Simulation summary

| crystal | system | theory | remark | Arrhenius activation energy of molecular desorption (250 °C) [eV] | log10 of the prefactor of molecular desorption in s⁻¹ (250 °C) | log10 of the rate constant of molecular desorption in s⁻¹ (150 °C) | log10 of the rate constant of molecular desorption in s⁻¹ (250 °C) | log10 of the rate constant of molecular desorption in s⁻¹ (350 °C) |
|---|---|---|---|---|---|---|---|---|
| amorphous SiO2 with 4.1 F per nm² | tetrakis(ethylmethylamido)hafnium adsorbed, 1.45 nm² cell | transition-state theory on r²SCAN+rVV10 | not checked against measurements; one patch of a glass that a learned potential made; the slab has a lower form | 1.09 | 21.7 | 8.7 | 11.2 | 12.9 |
| OH-terminated amorphous HfO$_{2}$ (6.7 OH nm⁻²) | diethylzinc adsorbed on a full inhibitor layer of aniline (bound by aniline + OH* → C6H6N* + H2O; 4.2 per nm²), less one molecule per cell,, surface cell area 1.19 nm² | transition-state theory on r²SCAN+rVV10 | not checked against measurements; one patch of a glass that a learned potential made; with estimated vibrations | 0.69 | 17.0 | 8.8 | 10.4 | 11.4 |